DFT results

hexagonal BaTaSe3 in P6_3/mmc, no. 194 by DFT-PBE -> magnetic moment per atom 0.00 μB per atom
KNa3O2 in C2/m by DFT-r2SCAN -> magnetic moment per atom 0.00 μB per atom